Relaxed structures from a DFT study of interstitial Cu at the Al core of the 90° Shockley partial in AlAs (F-43m)

They can include metastable forms and reference structures, such as a clean host or a free molecule. Learned potentials proposed many of the starting structures, and made any amorphous part.

The defect in the dipole's cell (Al288As288Cu, charge +3), relaxed in r2SCAN:
577
Lattice="19.6482 -19.728 0.0167 22.0094 19.728 -0.0284 0 0 16.0645" pbc="T T T"
As 10.99 -10.275 0.017
As 17.976 -10.269 0.006
Al 20.297 -9.446 0.006
Al 27.206 -9.449 0.002
As 20.34 -6.985 0.01
As 27.229 -6.999 0.009
Al 8.61 -6.16 0.008
Al 22.659 -6.156 0.008
Al 29.539 -6.213 0.029
As 8.523 -3.688 0.002
As 22.793 -3.694 0.006
As 29.605 -3.748 0.022
Al 18.221 -2.87 0.005
Al 25.117 -2.862 -0.003
Al 7.945 0.477 0.026
As 35.475 2.829 0.003
As 21.198 2.878 0.001
As 14.419 3.035 0.019
Al 23.532 3.715 -0.003
Al 16.718 3.777 0.021
As 30.652 6.111 0.036
As 16.76 6.21 0.021
As 23.637 6.172 0.002
Al 12.171 7.001 0.005
Al 19.063 7.011 0.01
Al 25.968 6.984 0.005
Al 32.988 6.961 -0.001
As 12.157 9.431 0.005
As 26 9.449 -0.002
As 19.07 9.459 0.011
Al 14.462 10.225 0.039
Al 21.372 10.284 -0.002
Al 28.326 10.265 0.007
As 21.326 12.744 -0.01
As 28.298 12.736 -0.013
Al 16.723 13.484 0
Al 23.632 13.563 -0.017
Al 30.637 3.629 0.098
As 14.431 12.667 0.08
Al 31.922 -3.02 0.233
Al 14.099 0.634 0.258
As 32.478 -0.611 0.743
Al 11.801 0.561 1.374
As 34.781 -0.619 1.743
As 12.275 -3.605 1.881
As 28.85 -0.474 1.945
Al 24.375 0.429 1.939
Al 39.331 0.434 1.946
As 22.015 19.308 1.943
As 16.979 -16.844 2.001
Al 19.286 -16.011 2.001
As 19.172 -13.555 2.007
As 26.053 -13.492 1.989
Al 14.476 -12.766 2.014
Al 21.477 -12.728 2.007
As 14.476 -10.282 2.011
As 21.449 -10.272 2.01
As 28.336 -10.263 2.01
Al 16.811 -9.45 2.016
Al 30.653 -9.512 2.023
Al 9.828 -9.421 2.029
Al 23.752 -9.439 2.012
As 30.643 -7.083 2.023
As 16.856 -6.978 2.022
As 23.787 -6.985 2.013
As 9.844 -6.922 2.014
Al 19.195 -6.16 2.019
Al 26.097 -6.179 2.012
Al 12.198 -6.1 1.959
As 5.03 -3.679 2.014
As 19.331 -3.695 2.025
As 26.196 -3.72 2.006
Al 35.151 -3.05 2.016
Al 21.675 -2.858 2.011
Al 28.503 -2.932 2.021
Al 7.348 -2.816 2.034
Al 14.725 -2.837 1.997
As 22.019 -0.408 1.991
Al 4.599 0.437 1.998
Al 17.596 0.417 2.043
As 4.203 2.878 1.98
As 10.954 2.937 1.961
As 17.784 2.875 2.024
As 24.697 2.878 1.996
Al 34.197 3.582 2.015
Al 20.091 3.714 2.019
Al 27.064 3.679 2.004
Al 6.437 3.805 1.97
Al 13.268 3.79 2.025
As 27.142 6.148 2.009
As 34.15 6.078 1.998
As 13.289 6.22 2.029
As 20.185 6.169 2.017
Al 8.703 7.035 1.985
Al 15.608 6.99 2.03
Al 22.496 7.002 2.012
Al 29.487 6.953 2.048
As 15.611 9.43 2.041
As 29.514 9.441 2.016
As 22.524 9.463 2.008
Al 17.911 10.254 2.02
Al 24.841 10.284 2.005
As 17.869 12.706 2.017
As 24.81 12.751 1.994
Al 20.159 13.547 1.999
Al 27.129 13.577 1.997
As 20.042 16.007 1.98
Al 22.326 16.849 1.97
Al 32.935 -6.304 2.129
As 6.972 -0.358 2.082
As 15.322 -0.436 2.077
As 31.767 2.78 2.153
As 32.891 -3.869 2.269
Al 31.08 0.411 2.478
Cu 10.151 0.998 3.2
As 11.938 -0.497 3.774
As 38.122 -0.424 3.896
Al 27.701 0.415 3.901
Al 35.739 0.417 3.875
As 20.433 -16.849 4.01
Al 22.72 -16.007 4.013
As 15.677 -13.565 4.017
As 22.622 -13.557 4.016
Al 18.001 -12.737 4.015
Al 24.908 -12.714 4.017
As 10.993 -10.285 4.029
As 17.979 -10.275 4.019
As 24.879 -10.272 4.02
Al 20.299 -9.451 4.019
Al 27.182 -9.477 4.018
Al 13.317 -9.418 4.014
As 20.342 -6.99 4.022
As 27.184 -7.044 4.022
As 13.342 -6.924 4.001
Al 29.5 -6.333 4.03
Al 22.658 -6.159 4.021
Al 15.702 -6.135 4.031
Al 8.68 -6.043 4.022
As 29.491 -3.917 4.012
As 36.286 -3.773 4.046
As 15.811 -3.662 4.048
As 22.785 -3.7 4.018
As 8.706 -3.511 4.013
Al 3.787 -2.875 4.007
Al 11.182 -2.852 3.951
Al 18.2 -2.855 4.034
Al 25.105 -2.877 4.012
As 3.445 -0.419 3.973
As 25.397 -0.422 3.984
Al 1.117 0.428 3.972
Al 20.936 0.425 4.038
As 28.214 2.838 4.034
As 14.347 2.872 4.007
As 21.218 2.877 4.023
As 35.454 2.858 4.002
As 7.494 3.099 4.017
Al 16.657 3.704 4.025
Al 23.548 3.712 4.01
Al 37.794 3.702 3.976
Al 9.812 3.816 4.004
As 16.729 6.155 4.033
As 23.652 6.175 4.015
As 9.854 6.25 3.985
Al 32.99 6.95 4.013
Al 12.155 7.031 4.028
Al 19.038 6.98 4.023
Al 25.982 6.996 4.014
As 19.057 9.433 4.023
As 12.151 9.46 4.028
As 26.023 9.47 4.01
Al 21.36 10.27 4.015
Al 28.353 10.305 4.016
As 21.317 12.73 4.007
As 28.358 12.798 3.999
Al 16.724 13.499 4.033
Al 23.621 13.554 3.999
As 23.499 16.015 3.981
Al 18.881 16.85 3.977
As 18.592 -0.413 4.098
Al 14.206 0.416 4.063
Al 7.966 0.71 4.124
Al 30.623 3.622 4.149
As 30.648 6.104 4.079
Al 14.468 10.215 4.055
As 14.449 12.646 4.095
Al 31.702 -3.043 4.272
As 31.188 -0.625 4.805
Al 10.525 0.611 5.522
As 28.877 -0.619 5.782
As 34.812 -0.482 5.918
Al 39.29 0.422 5.917
As 21.994 19.311 5.938
As 16.954 -16.852 6.015
Al 19.268 -16.018 6.018
As 19.161 -13.561 6.027
As 26.049 -13.475 6.049
Al 14.512 -12.726 6.027
Al 21.468 -12.734 6.027
As 14.491 -10.253 6.022
As 21.44 -10.278 6.031
As 28.337 -10.252 6.028
Al 9.828 -9.426 6.035
Al 16.825 -9.442 6.027
Al 23.744 -9.448 6.03
As 16.868 -6.978 6.028
As 23.773 -6.998 6.032
As 9.841 -6.927 6.026
Al 19.205 -6.161 6.032
Al 26.083 -6.21 6.035
Al 12.191 -6.096 6.03
As 26.157 -3.761 6.029
As 5.014 -3.697 6.004
As 19.34 -3.702 6.034
As 12.257 -3.601 6.04
Al 28.467 -3.038 6.01
Al 21.681 -2.863 6.031
Al 35.128 -2.945 6.035
Al 7.326 -2.825 5.994
As 6.814 -0.39 5.985
As 22.031 -0.416 6.046
Al 4.505 0.438 5.991
Al 24.355 0.44 6.015
As 4.193 2.887 6.013
As 17.757 2.867 6.036
As 24.681 2.886 6.027
As 10.985 2.977 5.971
Al 20.077 3.7 6.026
Al 27.035 3.701 6.021
Al 34.276 3.693 6.046
Al 6.426 3.824 6.049
Al 13.288 3.756 6.014
As 13.297 6.195 6.016
As 20.177 6.16 6.029
As 27.133 6.164 6.029
As 34.198 6.157 6.02
Al 8.704 7.043 5.995
Al 15.606 6.985 6.042
Al 22.492 6.991 6.022
As 22.521 9.453 6.021
As 29.51 9.454 6.03
Al 17.914 10.241 6.032
Al 24.839 10.273 6.016
As 17.877 12.689 6.029
As 24.804 12.74 6.004
Al 20.159 13.55 6.012
Al 27.122 13.564 5.999
As 20.036 16.013 5.99
Al 22.32 16.852 5.984
Al 30.649 -9.488 6.052
As 30.643 -7.056 6.059
Al 32.946 -6.294 6.114
Al 14.676 -2.811 6.074
Al 17.409 0.422 6.095
Al 29.475 6.973 6.063
As 15.612 9.425 6.06
As 32.911 -3.857 6.199
As 15.019 -0.363 6.216
As 31.946 2.832 6.171
Al 32.598 0.454 6.486
As 10.171 -0.434 7.718
Al 10.84 -2.834 7.941
Al 27.945 0.419 7.918
Al 35.964 0.397 7.88
As 20.423 -16.853 8.029
Al 22.708 -16.007 8.031
As 15.678 -13.559 8.038
As 22.625 -13.552 8.037
Al 18.001 -12.732 8.038
Al 24.904 -12.675 8.045
As 10.99 -10.276 8.048
As 17.977 -10.269 8.04
As 24.894 -10.235 8.045
Al 13.322 -9.436 8.036
Al 20.297 -9.447 8.04
Al 27.206 -9.447 8.041
As 13.365 -6.955 8.024
As 20.34 -6.985 8.044
As 27.23 -6.998 8.045
Al 8.606 -6.16 8.032
Al 15.718 -6.157 8.041
Al 22.66 -6.156 8.042
As 36.279 -3.796 8.023
As 8.517 -3.692 8.015
As 15.848 -3.695 8.045
As 22.794 -3.694 8.041
Al 3.801 -2.884 8.016
Al 18.215 -2.873 8.047
Al 25.118 -2.863 8.032
As 3.429 -0.43 8.004
As 25.561 -0.418 7.961
As 38.271 -0.435 7.962
Al 1.083 0.421 7.998
Al 20.894 0.426 8.036
Al 7.904 0.469 7.966
As 35.474 2.829 8.037
As 7.624 2.919 7.992
As 21.195 2.875 8.041
As 28.245 2.858 8.007
As 14.415 3.011 8.036
Al 23.529 3.713 8.033
Al 37.796 3.708 8.01
Al 9.87 3.828 7.965
Al 16.706 3.765 8.043
As 9.854 6.25 7.994
As 16.757 6.202 8.049
As 23.635 6.17 8.035
Al 12.168 7.009 8.02
Al 19.059 7.006 8.039
Al 25.966 6.982 8.037
Al 32.989 6.961 8.031
As 12.158 9.438 8.03
As 25.998 9.446 8.03
As 19.068 9.455 8.043
Al 21.369 10.28 8.029
Al 28.325 10.262 8.037
As 21.322 12.74 8.021
As 28.295 12.732 8.015
Al 16.723 13.485 8.031
Al 23.627 13.557 8.012
As 23.505 16.019 7.994
Al 18.884 16.829 8.003
Al 29.539 -6.211 8.061
As 29.606 -3.747 8.054
As 18.562 -0.427 8.067
Al 30.637 3.629 8.13
As 30.652 6.111 8.068
Al 14.463 10.228 8.067
As 14.432 12.67 8.111
Al 31.923 -3.019 8.265
Al 13.99 0.616 8.29
As 32.481 -0.611 8.775
Al 11.639 0.673 9.345
As 34.782 -0.62 9.776
As 12.241 -3.555 9.92
As 10.995 2.974 9.933
As 16.975 -16.846 10.037
Al 19.28 -16.011 10.039
As 19.169 -13.556 10.043
As 26.065 -13.518 10.033
Al 14.475 -12.767 10.047
Al 21.473 -12.727 10.043
As 14.475 -10.283 10.045
As 21.448 -10.272 10.046
As 28.339 -10.275 10.046
Al 16.811 -9.452 10.049
As 23.788 -6.984 10.05
As 9.841 -6.923 10.039
Al 26.099 -6.181 10.049
Al 12.184 -6.067 9.997
As 5.005 -3.705 10.038
As 26.198 -3.721 10.04
Al 35.151 -3.05 10.049
Al 21.675 -2.86 10.045
Al 14.697 -2.835 10.033
As 28.853 -0.476 9.977
As 6.907 -0.433 9.999
As 22.022 -0.411 10.031
Al 4.528 0.428 10.003
Al 24.377 0.429 9.974
Al 39.327 0.432 9.987
As 4.224 2.878 10.015
As 24.696 2.877 10.031
Al 34.196 3.582 10.048
Al 27.064 3.678 10.037
Al 6.477 3.775 9.969
Al 13.264 3.841 10.006
As 27.141 6.147 10.041
As 34.149 6.078 10.03
As 20.176 6.162 10.049
As 13.304 6.259 10.046
Al 8.714 7.02 10.009
Al 22.488 6.995 10.044
As 29.513 9.44 10.047
As 22.518 9.456 10.04
Al 24.835 10.274 10.036
As 17.87 12.71 10.05
As 24.799 12.739 10.025
Al 20.16 13.547 10.031
Al 27.117 13.555 10.024
As 20.04 16.007 10.013
Al 22.324 16.847 10.003
As 22.01 19.305 9.99
Al 30.654 -9.514 10.051
Al 9.828 -9.422 10.058
Al 23.751 -9.436 10.052
As 30.643 -7.086 10.055
As 16.857 -6.981 10.058
Al 19.196 -6.163 10.053
As 19.333 -3.7 10.061
Al 7.331 -2.894 10.05
Al 28.505 -2.933 10.054
As 15.201 -0.425 10.142
Al 17.509 0.417 10.099
As 17.76 2.87 10.057
Al 20.073 3.706 10.053
Al 15.62 7.006 10.056
Al 29.486 6.952 10.079
As 15.617 9.442 10.071
Al 17.916 10.259 10.051
Al 32.935 -6.304 10.161
As 31.767 2.78 10.185
As 32.891 -3.87 10.301
Al 31.083 0.41 10.51
As 11.53 -0.336 11.749
As 38.12 -0.426 11.935
Al 27.706 0.415 11.932
Al 35.737 0.416 11.91
As 20.442 -16.851 12.043
Al 22.728 -16.009 12.041
As 15.675 -13.568 12.049
As 22.625 -13.56 12.049
Al 17.998 -12.738 12.049
Al 24.914 -12.726 12.048
Al 13.314 -9.414 12.043
As 13.338 -6.917 12.025
Al 8.672 -6.07 12.049
As 29.492 -3.921 12.045
As 8.69 -3.545 12.035
Al 3.788 -2.892 12.039
Al 25.108 -2.877 12.044
Al 11.136 -2.79 11.984
As 3.459 -0.431 12.021
As 25.404 -0.423 12.014
Al 1.12 0.426 12.015
Al 7.55 0.652 12.014
As 14.304 2.887 12.016
As 35.452 2.857 12.036
As 7.617 3.031 12.021
Al 23.541 3.709 12.042
Al 37.79 3.699 12.01
Al 9.936 3.781 11.962
As 9.864 6.213 12.017
As 23.647 6.172 12.047
Al 12.162 7.031 12.05
Al 25.978 6.992 12.047
Al 32.99 6.95 12.045
As 26.018 9.465 12.042
Al 21.358 10.266 12.048
Al 28.348 10.295 12.048
As 21.315 12.727 12.039
As 28.348 12.786 12.03
Al 23.62 13.549 12.031
As 23.497 16.011 12.014
Al 18.881 16.849 12.012
As 10.991 -10.284 12.061
As 17.978 -10.277 12.052
As 24.883 -10.283 12.054
Al 20.297 -9.452 12.053
Al 27.186 -9.489 12.054
As 27.186 -7.054 12.057
As 20.343 -6.993 12.055
Al 29.501 -6.338 12.064
Al 22.658 -6.157 12.054
Al 15.701 -6.135 12.063
As 36.285 -3.774 12.079
As 15.803 -3.663 12.077
As 22.789 -3.701 12.05
Al 18.192 -2.86 12.065
As 18.567 -0.415 12.121
Al 13.993 0.435 12.078
Al 20.92 0.424 12.066
As 28.215 2.838 12.066
As 21.207 2.875 12.054
Al 16.63 3.698 12.053
As 30.648 6.105 12.111
As 16.721 6.152 12.063
Al 19.031 6.976 12.055
As 19.055 9.43 12.055
As 12.148 9.458 12.059
Al 14.468 10.213 12.086
As 14.448 12.645 12.128
Al 16.723 13.499 12.066
Al 30.623 3.623 12.181
Al 31.703 -3.045 12.305
As 31.189 -0.627 12.837
As 28.878 -0.62 13.814
Al 10.963 0.643 13.86
As 16.956 -16.853 14.046
Al 19.27 -16.019 14.048
As 14.49 -10.255 14.048
As 5.014 -3.703 14.042
As 12.244 -3.588 14.047
Al 28.467 -3.039 14.042
Al 7.341 -2.888 14.024
As 34.809 -0.484 13.951
Al 4.537 0.434 14.029
Al 24.359 0.441 14.04
Al 39.294 0.422 13.952
As 4.226 2.881 14.03
As 11 3.022 14.035
Al 13.327 3.792 14.047
Al 8.719 7.014 14.032
Al 24.838 10.271 14.049
As 24.803 12.739 14.038
Al 20.16 13.552 14.045
Al 27.122 13.555 14.034
As 20.039 16.014 14.023
Al 22.325 16.852 14.02
As 22.002 19.31 13.978
As 19.16 -13.563 14.058
As 26.068 -13.516 14.063
Al 14.51 -12.727 14.058
Al 21.467 -12.735 14.058
As 21.44 -10.28 14.062
As 28.342 -10.277 14.061
Al 30.651 -9.497 14.088
Al 9.828 -9.427 14.069
Al 16.824 -9.444 14.059
Al 23.743 -9.449 14.057
As 30.642 -7.064 14.093
As 16.869 -6.98 14.056
As 23.773 -6.999 14.063
As 9.838 -6.928 14.061
Al 32.944 -6.298 14.148
Al 19.205 -6.163 14.062
Al 26.083 -6.211 14.065
Al 12.186 -6.092 14.05
As 26.158 -3.761 14.061
As 19.343 -3.705 14.06
Al 21.683 -2.864 14.06
Al 35.126 -2.947 14.068
Al 14.664 -2.814 14.099
As 6.917 -0.42 14.055
As 22.038 -0.418 14.062
Al 17.377 0.43 14.101
As 17.739 2.871 14.065
As 24.681 2.887 14.056
Al 20.067 3.7 14.057
Al 27.035 3.701 14.052
Al 34.274 3.693 14.079
Al 6.476 3.778 14.068
As 13.3 6.219 14.054
As 20.172 6.159 14.062
As 27.132 6.164 14.061
As 34.196 6.157 14.053
Al 15.615 6.994 14.075
Al 22.489 6.99 14.054
Al 29.475 6.973 14.095
As 15.613 9.431 14.093
As 22.519 9.452 14.054
As 29.509 9.454 14.064
Al 17.916 10.244 14.064
As 17.879 12.691 14.062
As 32.91 -3.86 14.232
As 14.953 -0.352 14.192
As 31.944 2.832 14.204
Al 32.596 0.454 14.519
As 10.223 -0.471 15.865
Al 27.944 0.42 15.949
Al 35.963 0.396 15.911
As 13.368 -6.962 16.039
Al 10.866 -2.888 15.99
As 25.559 -0.417 15.99
As 38.268 -0.436 15.992
Al 1.114 0.423 16.026
Al 20.906 0.428 16.047
As 28.245 2.858 16.038
Al 37.796 3.708 16.041
Al 9.838 3.809 16.046
As 9.859 6.231 16.047
As 23.517 16.026 16.029
Al 18.884 16.828 16.036
As 20.434 -16.853 16.051
Al 22.72 -16.01 16.056
As 15.678 -13.558 16.069
As 22.629 -13.555 16.06
Al 18.001 -12.732 16.069
Al 24.909 -12.683 16.058
As 24.895 -10.242 16.063
Al 13.324 -9.441 16.061
Al 15.719 -6.158 16.065
As 36.279 -3.798 16.056
As 15.853 -3.693 16.062
Al 3.815 -2.878 16.06
As 3.479 -0.42 16.051
As 18.578 -0.425 16.053
As 7.605 2.912 16.056
